With r2SCAN+rVV10, we obtain for In4As3P [P-43m] (at 300 K) a cubic forces at classical thermal displacements percent of harmonic of 18, a four phonon percent of heat carrying phonons scattering of 34 and a tunnelling percent of conductivity of 1.

With r2SCAN+rVV10, we obtain for SiSe [Cmc21] (at 600 K) a cubic forces at classical thermal displacements percent of harmonic of 22, a four phonon percent of heat carrying phonons scattering of 25 and a tunnelling percent of conductivity of 2.

Calculations on Cd3HgTe4 [No. 121] (at 300 K) with r2SCAN+rVV10 yield a cubic forces at classical thermal displacements percent of harmonic of 25, a four phonon percent of heat carrying phonons scattering of 35 and a tunnelling percent of conductivity of 8.

With DFT (r2SCAN), we obtain for Co2Si-type Sr2Ge (at 300 K) a cubic forces at classical thermal displacements percent of harmonic of 19, a four phonon percent of heat carrying phonons scattering of 10 and a tunnelling percent of conductivity of 16.

Calculations on Y3(BO3)S3 [P-1] (at 600 K) with DFT (r2SCAN) yield a cubic forces at classical thermal displacements percent of harmonic of 19, a four phonon percent of heat carrying phonons scattering of 12 and a tunnelling percent of conductivity of 26.

With DFT (r2SCAN), we obtain for Au2PdF8 [No. 14] (at 600 K) a cubic forces at classical thermal displacements percent of harmonic of 25, a four phonon percent of heat carrying phonons scattering of 23 and a tunnelling percent of conductivity of 32.

With r2SCAN+U, we obtain for Cr4CoMgO8 [No. 216] (at 600 K) a cubic forces at classical thermal displacements percent of harmonic of 21, a four phonon percent of heat carrying phonons scattering of 8 and a tunnelling percent of conductivity of 2.

With DFT (r2SCAN), we obtain for MgK2H4 [No. 139] (at 300 K) a cubic forces at classical thermal displacements percent of harmonic of 21, a four phonon percent of heat carrying phonons scattering of 7 and a tunnelling percent of conductivity of 2.

Calculations on ZnK2SiSe4 [No. 70] (at 300 K) with r2SCAN+rVV10 yield a cubic forces at classical thermal displacements percent of harmonic of 21, a four phonon percent of heat carrying phonons scattering of 22 and a tunnelling percent of conductivity of 23.

Calculations on AlScBa2Te5 [No. 36] (at 300 K) with r2SCAN+rVV10 yield a cubic forces at classical thermal displacements percent of harmonic of 21, a four phonon percent of heat carrying phonons scattering of 9 and a tunnelling percent of conductivity of 8.

With DFT (r2SCAN), we obtain for ScZnAgF6 [No. 163] (at 300 K) a cubic forces at classical thermal displacements percent of harmonic of 23, a four phonon percent of heat carrying phonons scattering of 19 and a tunnelling percent of conductivity of 29.

Calculations on Bi2Ca2Se5 [No. 164] (at 600 K) with r2SCAN+rVV10 yield a cubic forces at classical thermal displacements percent of harmonic of 28, a four phonon percent of heat carrying phonons scattering of 12 and a tunnelling percent of conductivity of 16.

Calculations on SnZnCu2Se3S [No. 1] (at 300 K) with DFT (r2SCAN) yield a cubic forces at classical thermal displacements percent of harmonic of 22, a four phonon percent of heat carrying phonons scattering of 15 and a tunnelling percent of conductivity of 2.

Calculations on wolframite-type WMgO4 (at 600 K) with DFT (r2SCAN) yield a cubic forces at classical thermal displacements percent of harmonic of 20, a four phonon percent of heat carrying phonons scattering of 9 and a tunnelling percent of conductivity of 15.

With r2SCAN+U, we obtain for Cr2MgO4 [No. 227] (at 600 K) a cubic forces at classical thermal displacements percent of harmonic of 20, a four phonon percent of heat carrying phonons scattering of 8 and a tunnelling percent of conductivity of 3.

With DFT (r2SCAN), we obtain for CdMgS2 [No. 122] (at 300 K) a cubic forces at classical thermal displacements percent of harmonic of 22, a four phonon percent of heat carrying phonons scattering of 14 and a tunnelling percent of conductivity of 2.